Computed values

Q: What does HSE06-D3(BJ) give for the band of the antisymmetric Si-O stretch of O bonded to two Si (one mode per cell) at the reacting site after the step O-H* + SiMe3(NMe2) → O-SiMe3* + HNMe2 on hydroxylated α-cristobalite SiO₂(101) (single silanols, 4.9 OH/nm²) (1.6 nm² cell) (remark: the product may have lower forms)?
A: The mean length of the stretching bonds is 1.620 Å.